Simulation summary

ordered In₁.₅Ga₀.₅O₃ [R3]
functional: LDA
remark: doubtful: it includes the strain energy of another functional's geometry
ΔE_mix vs. R3̄c In₂O₃ and R3̄c Ga₂O₃: 15.02 meV per atom